First-principles data

orthorhombic barium calcium magnesium phosphide (BaCaMgP₂) (Cmc2₁), start: r²SCAN, carriers: electrons by G0W0 from r²SCAN, with spin-orbit coupling where it matters, at 300 K → DOS mass of electrons m_de from G0W0 quasiparticle bands 0.55 m_e
orthorhombic Pr₂SeS₂ (Pnma), start: r²SCAN, carriers: electrons by G0W0 from r²SCAN, with spin-orbit coupling where it matters, at 300 K (remark: without spin-orbit coupling) → DOS mass of electrons m_de from G0W0 quasiparticle bands 0.38 m_e
2H-tin(IV) sulfide, start: r²SCAN, carriers: electrons by G0W0 from r²SCAN, with spin-orbit coupling where it matters, at 300 K → DOS mass of electrons m_de from G0W0 quasiparticle bands 1.73 m_e